Within r²SCAN+rVV10, a C atom (bonded to H and 2 C; the highest in binding energy of 3 such; one of 3 alike) of gaseous triphenylbismuth (BiPh3) (isolated molecule) is found to have a r(C-H) of 1.08 Å and a carbon–carbon bond length of 1.39 Å.

triclinic RhBi2 (r2SCAN-optimized geometry with lattice parameters a < b < c) was studied in HSE06 + Boltzmann transport with a constant mean free path (remark: the same calculation in r2SCAN missed its lab check; without dispersion, so weakly bound layers or chains may lie too far apart), where its effective carrier density derived from the magnitude of the averaged Hall coefficient at 295 K equals 0.284 ×10²² cm⁻³ and its 295 K Hall mobility per nm of MFP equals 2.54 cm² V⁻¹ s⁻¹.

An In atom (neighbours O at 2.07, 2.14, 2.32 and 2.52 Å; H at 1.69 Å; nearest metal Zn at 3.17 Å; 1.69 Å from the defect) at an O vacancy holding two H (charge 0; as two H on metals; the missing O was bonded to 2 In and 2 Zn; nearest metals In at 2.0 Å, Zn at 2.2 Å, In at 2.3 Å, Zn at 2.5 Å and Zn at 3.5 Å) in amorphous InGaZnO4 of low density (5.53 g/cm³) was studied in r2SCAN (remark: such values missed their lab check, which had only other elements; a learned potential made the glass), where its ¹¹⁵In quadrupolar coupling constant C_Q equals -612 MHz and its quadrupolar asymmetry parameter ηQ equals 0.50.

the face-centred cubic Ir(111) / H / face-centred cubic Ir(111) stack with H at 6.9 × 10¹⁴ cm⁻² (from bottom to top, no twist between close-packed directions, aligned leads) was studied in RPBE (remark: the same calculation in r2SCAN missed its lab check; an idealized interface), where its work of separation at the weakest cut equals 3.29 J/m².

Within r²SCAN+rVV10, a free-standing (011) film of 8 cation layers cut from polar orthorhombic (Pca21) HfO2 (polar axis c, with 3 H2O taken up on each face per 37 Å² cell) (remark: not checked against measurements) is found to have an effective coordination number (ECoN) of cation layer 1 from the positive polar face of 6.6, an effective coordination number (ECoN) of cation layer 2 from the positive polar face of 6.8, an effective coordination number (ECoN) of cation layer 3 from the positive polar face of 6.6, an effective coordination number (ECoN) of cation layer 4 from the positive polar face of 6.5, an effective coordination number (ECoN) of cation layer 5 from the positive polar face of 6.5 and an effective coordination number (ECoN) of cation layer 6 from the positive polar face of 6.6.

Within transition-state theory on optB88-vdW//r²SCAN+rVV10 (no better than guessing on published processes), the initial uptake of Mo(CO)6 after the inhibitor 1,2,4-triazole (100 Pa; a full layer wherever it stays) on bare W(110) against amorphous Si3N4 having 4.3 NH2 and 4.3 NH sites per nm² (10 Pa precursor partial pressure) (remark: r2SCAN+rVV10 missed its lab check on sticking probabilities; first steps on ideal surfaces, not a film's selectivity; one patch of a glass that a learned potential made; the slab has a lower form; this approach missed its lab check on selectivity; uptake on W(110) may be too high) is found to have an orders of magnitude by which uptake on W(110) is faster than on Si3N4 at 150 °C of 10.4, an orders of magnitude by which uptake on W(110) is faster than on Si3N4 at 250 °C of 9.0 and an orders of magnitude by which uptake on W(110) is faster than on Si3N4 at 350 °C of 7.6.

The reaction [CHO2]* + MoCl5 → Cl* + [CHO2]MoCl4 at a full inhibitor layer of HCOOH (bound by HCOOH + OH* → CHO2* + H2O; 4.1 per nm²) on amorphous SiO2 with 4.1 OH/nm² (surface cell area 1.45 nm²) was studied in optB88-vdW//r²SCAN+rVV10 (remark: not checked against measurements; an unconfirmed saddle; one patch of a glass that a learned potential made; the slab has a lower form), where its ETS relative to the separated reactants equals 0.07 eV and its activation barrier from the adsorbed state equals 1.10 eV.

Within r2SCAN, an In atom (with a share of the trapped electrons; neighbours O at 2.10, 2.20, 2.27 and 2.43 Å; nearest metal Zn at 2.65 Å; 2.84 Å from the defect) at interstitial H (charge -1; as a hydroxyl; nearest metals Zn at 2.3 Å, In at 2.5 Å, In at 2.6 Å, In at 2.8 Å and In at 2.8 Å) in a-InZnO (In:Zn = 1:1) (remark: not checked against measurements; a learned potential made the glass; metals trap two of the electrons, and in HSE06 such forms are almost never as stable as charge +1; includes a lasting rearrangement of the glass; without the cell's charged background, about 0.2 eV higher per unit of positive charge; with the core hole its sign may differ) is found to have an In 1s binding energy shift without final-state effects, relative to the In average in the defect-free film of 0.22 eV and an In 1s BE shift (initial state only, same atom, defective minus pristine) of -0.12 eV.

cerium-doped wurtzite Zn0.67Mg0.33O (2.08% of the cation sites) with 2.08% compensating cation vacancies (unstressed single-domain crystal, disorder represented by a single Zn30Mg16CeO48 quasirandom cell) was studied in r²SCAN+rVV10 (remark: this method missed its lab check), where its d33 equals 15.5 pm/V, its d31 equals -6.8 pm/V, its d15 equals -9.3 pm/V and its thin-film piezoelectric coefficient d33,f along c, substrate-clamped equals 8.44 pm/V.

Within HSE06, Ru at the Al position (RuAl) in α-Al2O3 (R-3c) (spin-polarized, total moment 2 μB at charge state -3 and 1 μB at charge state -4, not the lowest-energy structure but a metastable one at charge state -3) (remark: one charge is never the lowest (negative U); an unsure charge correction) is found to have a configuration-coordinate difference ΔQ between the q = -3 and q = -4 equilibrium geometries of 9.25 amu^½ Å and a largest shift in atomic position between the relaxed -3 and -4 charge states of 1.19 Å.

Within harmonic transition-state theory on optB88-vdW//rev-vdW-DF2, the reaction AlH(Cp)* → Al(Cp)* + H* on Al-terminated Al3Ta(110) (remark: the same calculation in rev-vdW-DF2 missed its lab check on barriers; the saddle is mainly another motion than the bond's breaking) is found to have a log10 k_fwd (s⁻¹) at 200 °C of 7.1, a log10 k_fwd (s⁻¹) at 300 °C of 8.2 and a log10 k_fwd (s⁻¹) at 400 °C of 9.0.

HCOO adsorbed on Cl-precovered Mo(110) with 8.9 Cl atoms per nm² (supercell area of 1.12 nm²) was studied in RPBE//rev-vdW-DF2 (remark: the same calculation in rev-vdW-DF2 missed its lab check on clean surfaces; the layer rearranges into a higher form than its reference, and a lower one may exist), where its formation energy referenced to gas-phase H2O, CH4 and H2 equals 3.02 eV and its ΔΔE_ads vs. clean surface (positive = weaker binding) equals 2.04 eV.

Within r²SCAN-D4//ωB97X-D3(BJ), gas-phase abstraction from NbI5 by CH3 to form NbI4 and CH3I (remark: the same calculation in ωB97M-V missed its lab check on activation energies) is found to have an activation enthalpy ΔH‡ at 298 K for the doublet pathway from isolated reactants of -7.3 kJ/mol.

Co4/Ag(111) (lowest-energy structure found, unreacted with the surface) was studied in r²SCAN+rVV10 (remark: this method missed its lab check), where its average adatom–adatom binding energy per atom of the cluster, isolated-adatom reference (positive = attractive) equals 0.60 eV, its binding energy of one atom to the rest of the adsorbed cluster, relative to an isolated adatom (positive if bound) equals 1.03 eV, its cluster binding energy per atom with respect to atoms in vacuum (> 0 if bound) equals 3.21 eV and its ΔE of fission into supported clusters of size 2 and 2 equals 1.52 eV.

Within r2SCAN, a free-standing (0001) nanofilm (thickness 2.99 nm) of hexagonal Ru (P63/mmc) (14 atomic layers thick, top surface covered by an ordered nitrogen overlayer at 7.9 atoms nm⁻², T = 300 K, current ∥ [11-20], from atomic-sphere projections) is found to have a relative contribution of adsorbed nitrogen to the ballistic conductance of 0.6 %, a relative contribution of atomic layer 1 from the top to the ballistic conductance of 6.8 %, a relative contribution of atomic layer 2 from the top to the ballistic conductance of 6.8 %, a relative contribution of atomic layer 3 from the top to the ballistic conductance of 6.5 %, a relative contribution of atomic layer 4 from the top to the ballistic conductance of 6.6 % and a relative contribution of atomic layer 5 from the top to the ballistic conductance of 6.7 %.

Within HSE06, a stack of amorphous SiO2 on β-Ga2O3(001) (heterointerface 1) (remark: one small model of the interface; this method missed its lab check) is found to have a valence band offset (VBM of β-Ga2O3 less that of amorphous SiO2) of 0.16 eV and a conduction band offset (CBM of amorphous SiO2 less that of β-Ga2O3) of 3.12 eV.

Within PBEsol ΔSCF on r²SCAN+rVV10 geometries, a C atom (in C5H8O2; bonded to O and 2 C) of reacted acetylacetone (enol) (inserted into a surface Ge-Si bond) on Si0.5Ge0.5(100) with all dimers as OH–Si–Ge–H, alternating in orientation along the row (coverage 0.82 × 10¹⁴ cm⁻²) (remark: not checked against measurements; one random arrangement of the alloy; other products may be lower; less sure, as electrons probably drifted into a level that the hole pulls down) is found to have a shift in carbon 1s binding energy from that of carbon bonded to O and 2 C in gaseous acetylacetone at heavy-atom distances of 1.31, 1.38 and 1.49 Å of -2.20 eV.

Within scalar-relativistic MP2, an isolated pair of neutral Ga and Au atoms (lowest electronic state found, spin-unrestricted) (remark: unlike r2SCAN's) is found to have a Nα − Nβ at R = 1.2 Å of 0.00.

Within DD-PBE0 + transition-state theory with r²SCAN prefactors, a H2_i molecule in a-In-Ga-Zn-O at an In:Ga:Zn atomic ratio of 3:1:2 (mean of void-adjacent sites) (remark: a learned potential made the glass; not checked against measurements) is found to have a log10(Γ/s⁻¹) of the minimum-barrier H2 → H(metal) + hydroxyl transition, q = 0, T = 100 °C of 4.9, a log10(Γ/s⁻¹) of the minimum-barrier H2 → H(metal) + hydroxyl transition, q = 0, T = 250 °C of 6.9 and a log10(Γ/s⁻¹) of the minimum-barrier H2 → H(metal) + hydroxyl transition, q = 0, T = 400 °C of 7.9.

Within LC-ωPBE-D3(BJ)/SMD//B3LYP-D4, the aqueous cleavage of the Sn-O bond of Sn(OH)3-OSn(OH)3 (a cluster model of SnO2) by HF (3 further explicit waters, etchant at 1 mol/L, a path on which the metal first binds the new group) (remark: this method missed its lab check; the metal has fewer neighbors than in many solids, so may react far more easily than its film; the metal may hold too few waters; ωB97M-V's barriers on metals are below measured ones; forms with a further bridge, which can be much lower, were left out) is found to have a ΔG‡ at 25 °C (maximum rise in G from the reactants or any prior minimum) of 48.9 kJ/mol and a log₁₀(k_TST/s⁻¹) per bond (25 °C, [etchant] = 1 M) of 4.2.

the SiH3SiH2SiH2* → SiH2SiH2* + SiH3* step on ruthenium/silicon-terminated CsCl-type RuSi(110) was studied in rev-vdW-DF2 (remark: this method missed its lab check; an adsorbate has partly split; the saddle has no imaginary mode on a rigid slab; an earlier saddle may be higher; further bonds break past the saddle), where its forward barrier Ea,fwd, referenced to the adsorbed reactant equals 1.14 eV.

Within optB88-vdW//rev-vdW-DF2, the reaction Ti(N(CH3)2)(NH3)* → Ti(N(CH3)2)* + NH3* on N/Ti-terminated TiN(100) (remark: this method puts whole depositions too far uphill) is found to have a reaction energy for separately adsorbed reactants and products of 0.37 eV.

The reaction B-O + H2O → B-OH + H-O of one molecule with one B-O bond in BSG (Si30B8O72, B:Si = 4:15) (scissile bond of 1.37 Å chosen to give a low-energy product, attacked B center 3-fold coordinated by O, departing O 2-fold by B with a bond angle of 130°) was studied in r²SCAN on r²SCAN+rVV10 geometries (remark: barely checked against measurements; the glass is a bond-switching model; probably about 0.2 eV too low, to judge by coupled cluster on molecules), where its TS energy (relative to the isolated molecule and bare glass) equals 0.60 eV and its E_act with respect to the molecule's most favorable state next to the bond equals 0.93 eV.

Within r²SCAN on r²SCAN+rVV10 geometries, an I atom (bonded to 3 Cu of the surface; one of 2 alike) of intact adsorbed SiH2I2 on bare Cu(111) surface (coverage 1.14 × 10¹⁴ cm⁻²) (remark: partly dissociated, with a bond stretched by over 18%; at best metastable, as a reacted form is lower) is found to have a ground-state q_Bader(I) of -0.31 e, a final-state partial charge on I from Bader analysis, including the charge of the core hole of 0.04 e and an increase in the adsorbate's Bader electron population with the core hole (an overestimate of the charge transfer) of 0.70.

Ge-doped polar orthorhombic Hf0.5Zr0.5O2 (Pca2₁) with Ge on 3.12% of cation sites (unstressed, one Zr16Hf15GeO64 special quasi-random structure, single-domain, long axis labelled 1, positive 3 along the polarization relative to the fluorite parent phase) was studied in r²SCAN+rVV10 (remark: not checked against measurements), where its elastic tensor component C44 equals 89 GPa, its elastic tensor component C55 equals 86 GPa and its elastic tensor component C66 equals 125 GPa.

the decomposition of surface-bound CH3CHCH2 to surface-bound CH3CHCH and hydrogen adatom on Rh(211) was studied in optB88-vdW//rev-vdW-DF2 (remark: the same calculation in rev-vdW-DF2 missed its lab check), where its forward barrier Ea,fwd, referenced to the adsorbed reactant equals 0.49 eV and its ETS − E(gas-phase reactant) equals -1.15 eV.

A Si atom (bonded to 4 O at 1.58 to 1.63 Å; 2.1 Å into the amorphous SiO2 from the SiO2/Al2O3 interface nearest the channel's upper face) in a stack of Al2O3/SiO2 on Si(001) was studied in r²SCAN ΔSCF on HSE06 geometries (remark: atoms' shifts narrowly missed their lab check; one small model of the interface; the frozen core made Si's shifts 12% too large in test molecules; includes this model's interface dipole), where its Si 2p BE shift (reference: mean Si⁰ peak position inside the Si layer) equals 3.86 eV.

Within HSE06-D3(BJ)//r²SCAN+rVV10, the reaction SiHCl(g) + H* → SiH2Cl* (insertion in a surface bond) at a surface Si atom on H-covered Si(001)-2×1 (2.36 nm² cell) (remark: not checked against measurements) is found to have an adsorption energy prior to reaction, negative for binding of -1.14 eV and an E_rxn (product vs. separated reactants) of -2.61 eV.

gaseous SiMe(NHMe) (name: methyl(methylamido)silicon) was studied in PBE0-D3(BJ)//ωB97X-D3(BJ) (remark: not checked against measurements), where its IE_v equals 8.05 eV and its ionization energy (adiabatic) equals 7.59 eV.

gaseous Nb(O)Me (name: methyloxoniobium) was studied in ωB97M-V without VV10//ωB97X-D3(BJ) (remark: not checked against measurements), where its mean static electronic polarizability ⟨α⟩ equals 12.1 Å^3.

A C atom (bonded to H, O and 2 C) of intact adsorbed iPrOH on NiAl(110) (clean surface) (coverage 1.08 × 10¹⁴ cm⁻²) was studied in r²SCAN on r²SCAN+rVV10 geometries (remark: the hole is probably overscreened in this small cell), where its final-state partial charge on C from Bader analysis, including the charge of the core hole equals -0.63 e and its increase in the adsorbate's Bader electron population with the core hole (an overestimate of the charge transfer) equals 0.42.

coherently strained Ta on Ir(100) was studied in r²SCAN+rVV10, where its in-plane biaxial strain relative to the film's own bulk bcc (100) (positive = tensile) equals -17.7 % and its in-plane misfit strain with respect to fcc (100) of the same atomic volume (positive in tension) equals -7.6 %.